We ran LAK on r2SCAN geometries on an In atom (bonded to 6 O; 3.75 Å from the defect) at an O vacancy holding two H (charge 0; as two H on metals; the missing O was bonded to 2 In and 1 Ga; nearest metals In at 1.8 Å, Ga at 2.0 Å, In at 2.9 Å, Zn at 3.1 Å and In at 3.3 Å) in amorphous multicomponent oxide with In, Ga and Zn cations in a mole ratio of 3:1:1 (remark: such values missed their lab check, which had only other elements; a learned potential made the glass; includes a lasting rearrangement of the glass) and found that its C_Q(¹¹⁵In) is 136 MHz.

When an In atom (bonded to 4 O and 1 H; to 5 O without the defect; 1.95 Å from the defect) at an O vacancy holding two H (charge 0; as two H on metals; the missing O was bonded to 2 In and 2 Ga; nearest metals Ga at 2.0 Å, Ga at 2.0 Å, In at 2.6 Å, In at 2.6 Å and Ga at 3.5 Å) in amorphous In-Ga mixed oxide with a molar In-to-Ga ratio of 2:1 is calculated with LAK on r2SCAN geometries (remark: such values missed their lab check, which had only other elements; a learned potential made the glass), the C_Q(¹¹⁵In) is -266 MHz.

We ran DFT-r2SCAN on an In atom (bonded to 6 O at 2.11 to 2.31 Å) in amorphous In-Zn oxide (In:Zn = 1:5) (defect-free, quenched sample 6) (remark: such values missed their lab check, which had only other elements; a learned potential made the glass) and found that its C_Q(¹¹⁵In) is 188 MHz and its quadrupolar asymmetry parameter η<sub>Q</sub> is 0.53.

We ran DFT-r2SCAN on an In atom (bonded to 6 O; 3.91 Å from the defect) at an O vacancy (charge +2; the missing O was bonded to 2 Ga and 1 Zn; nearest metals Ga at 1.8 Å, Zn at 1.9 Å, Ga at 2.7 Å, Ga at 2.7 Å and Ga at 3.4 Å) in amorphous In-Ga-Zn oxide (In:Ga:Zn = 2:1:1) (remark: such values missed their lab check, which had only other elements; a learned potential made the glass) and found that its C_Q(¹¹⁵In) is -141 MHz and its quadrupolar asymmetry parameter η<sub>Q</sub> is 0.08.

When an In atom (bonded to 6 O; to 5 O without the defect; 2.90 Å from the defect) at an O vacancy (charge +2; the missing O was bonded to 4 In; nearest metals In at 1.8 Å, In at 2.4 Å, In at 2.9 Å, In at 3.0 Å and Zn at 3.2 Å) in amorphous In-Zn oxide (In:Zn = 5:1) is calculated with LAK on r2SCAN geometries (remark: such values missed their lab check, which had only other elements; a learned potential made the glass), the C_Q(¹¹⁵In) is -234 MHz.

We ran LAK on r2SCAN geometries on an In atom (bonded to 6 O; 2.40 Å from the defect) at interstitial H (charge +1; as a hydroxyl; nearest metals In at 2.4 Å, In at 2.4 Å, In at 2.5 Å, In at 2.7 Å and In at 3.5 Å) in am-In<sub>2</sub>O<sub>3</sub> (remark: such values missed their lab check, which had only other elements; a learned potential made the glass; the structure isn't a minimum in HSE06) and found that its C_Q(¹¹⁵In) is 229 MHz.

When an In atom (bonded to 6 O; 3.71 Å from the defect) at interstitial H (charge -1; as a hydroxyl; nearest metals In at 2.2 Å, In at 2.5 Å, Zn at 2.5 Å, In at 2.9 Å and Zn at 3.2 Å) in amorphous In-Zn mixed oxide with a molar In-to-Zn ratio of 2:1 is calculated with LAK on r2SCAN geometries (remark: such values missed their lab check, which had only other elements; a learned potential made the glass; it may ionize in a larger cell; metals trap two of the electrons, and in HSE06 such forms are almost never as stable as charge +1), the C_Q(¹¹⁵In) is 67 MHz.

We ran LAK on r2SCAN geometries on an In atom (bonded to 5 O; to 6 O without the defect; 3.68 Å from the defect) at interstitial H (charge -1; as a hydroxyl; nearest metals Ga at 2.1 Å, Ga at 2.3 Å, In at 2.4 Å, Zn at 2.7 Å and Zn at 3.2 Å) in amorphous In-Ga-Zn oxide (In:Ga:Zn = 2:3:1) (remark: such values missed their lab check, which had only other elements; a learned potential made the glass; the structure isn't a minimum in HSE06; metals trap two of the electrons, and in HSE06 such forms are almost never as stable as charge +1; the sign means little, as η is near 1) and found that its C_Q(¹¹⁵In) is 263 MHz.

We ran LAK on r2SCAN geometries on an In atom (bonded to 6 O; 2.70 Å from the defect) at an O vacancy holding two H (charge +2; as one H on metal and a hydroxyl; the missing O was bonded to 2 Ga and 1 Zn; nearest metals Ga at 1.8 Å, Zn at 1.9 Å, Ga at 2.8 Å, Ga at 3.2 Å and In at 3.5 Å) in amorphous multicomponent oxide with In, Ga and Zn cations in a mole ratio of 10:1:1 (remark: such values missed their lab check, which had only other elements; a learned potential made the glass) and found that its C_Q(¹¹⁵In) is -376 MHz.

When an In atom (bonded to 5 O; 2.70 Å from the defect) at interstitial H (charge -1; as H on metal; nearest metals Zn at 1.8 Å, In at 1.8 Å, In at 2.7 Å, Zn at 3.3 Å and Zn at 3.3 Å) in amorphous multicomponent oxide with In, Ga and Zn cations in a mole ratio of 3:2:1 is calculated with DFT-r2SCAN (remark: such values missed their lab check, which had only other elements; a learned potential made the glass; usually not the lowest form at this charge), the C_Q(¹¹⁵In) is 204 MHz and the quadrupolar asymmetry parameter η<sub>Q</sub> is 0.59.

We ran HSE06 on r2SCAN geometries on an In atom (with a share of the trapped electrons; neighbours O at 2.03, 2.16 and 2.19 Å; nearest metal Zn at 2.69 Å; 1.64 Å from the defect) at an O vacancy with one H 3.5 Å away (charge -1; as H on metal; the missing O was bonded to 2 In and 1 Zn; the metals nearest to the vacant site are In at 1.6 Å, Zn at 1.7 Å, Zn at 1.8 Å, In at 3.6 Å and Zn at 4.0 Å) in amorphous multicomponent oxide with In, Ga and Zn cations in a mole ratio of 2:1:2 (remark: such values missed their lab check, which had only other elements; a learned potential made the glass; metals trap two of the electrons, and in HSE06 such forms are almost never as stable as charge +1) and found that its C_Q(¹¹⁵In) is -383 MHz and its quadrupolar asymmetry parameter η<sub>Q</sub> is 0.53.

When an In atom (bonded to 5 O; 3.27 Å from the defect) at interstitial H (charge -1; as H on metal; nearest metals Ga at 1.7 Å, Ga at 2.0 Å, In at 3.1 Å, In at 3.1 Å and In at 3.3 Å) in amorphous In-Ga mixed oxide with a molar In-to-Ga ratio of 1:1 is calculated with HSE06 on r2SCAN geometries (remark: such values missed their lab check, which had only other elements; a learned potential made the glass; usually not the lowest form at this charge), the C_Q(¹¹⁵In) is 137 MHz.